First-principles data

When Ge4Si3C (space group Cm, no. 8) (biaxially strained by -2.4% in the (001) plane) is calculated with r²SCAN, the longest distance from Si to its first shell of neighbours is 2.395 Å and the strain normal to the (001) plane is 1.562 %.
When MnZnSe2 (space group P-3m1, no. 164) is calculated with PBE, the energy of formation is -0.39 eV per atom.
We ran PBEsol on Hf3Ti2N5 (space group R-3m, no. 166) and found that its energy of formation is -1.95 eV per atom.
We ran PBEsol on Ga3AlN2As2 (space group Cmm2, no. 35) (biaxially strained by -2% in the (001) plane) and found that its lattice constant a is 6.971 Å, its lattice constant b is 7.045 Å, its lattice constant c is 5.191 Å, its density is 5.393 g/cm³, its mean distance to the nearest neighbour is 2.086 Å and its shortest distance from N to its first shell of neighbours is 1.943 Å.
When PbCu2 (space group I4/mmm) is calculated with EAM (force field), the volume is 17.8 Å³ per atom.
We ran PBE on Sc2AlN3 (space group P-3m1, no. 164) and found that its hole mass (harmonic mean over directions) is 0.444 m_e.
We ran r²SCAN on HfTiO4 (space group Pmmm) (-1% biaxial strain in the (001) plane) (remark: doubtful) and found that its energy relative to the unstrained cell is 4.775 meV/atom.
When AlAs (space group R-3m) (on the lattice of AlSb) is calculated with r²SCAN, the mean distance to the nearest neighbour is 3.098 Å and the mean distance from the As site to its 12 nearest neighbours is 3.175 Å.
We ran PBEsol on Bi3Sb (space group Pm, no. 6) (remark: without LO-TO splitting) and found that its top optical phonon is 119 cm⁻¹.
We ran PBE on CeNO4 (space group Cmcm, no. 63) (ε = +3% along [100], all other strain components zero) and found that its mean distance to the nearest neighbour is 1.566 Å, its shortest distance from N to its first shell of neighbours is 1.291 Å and its longest distance from N to its first shell of neighbours is 1.296 Å.
When MnZnS2 (space group Cm, no. 8) (biaxially strained by -1.5% in the (010) plane) is calculated with PBEsol, the largest spin moment on one atom is 3.957 μB, the energy relative to the unstrained cell is 3.169 meV/atom and the mean in-plane stress, positive in tension is -1.668 GPa.
We ran SCAN on PbZn2PAs (space group P4mm) and found that its volume is 23.2 Å³ per atom.